Computed values

[harmonic transition-state theory on rev-vdW-DF2] the reaction Mo(C6H6)2* → Mo(C6H6)* + C6H6* on Mo(110) precovered with 11.4 O per nm², 1.75 nm² cell (remark: this method missed its lab check on clean surfaces' barriers; the layer rearranges into a higher form than its reference, and a lower one may exist; the layer has a lower arrangement that the search missed; the path may rise further; only an estimate, as no saddle converged): log10 kb (s⁻¹ per site, unit coverages) at 300 °C = -0.9
[harmonic transition-state theory on RPBE//rev-vdW-DF2] the reaction HI* → H* + I* on Ru/Si-terminated CsCl-type RuSi(110) precovered with 5.1 I per nm², 0.97 nm² cell (remark: the layer rearranges into a higher form than its reference, and a lower one may exist): log10 kb (s⁻¹ per site, unit coverages) at 300 °C = 9.3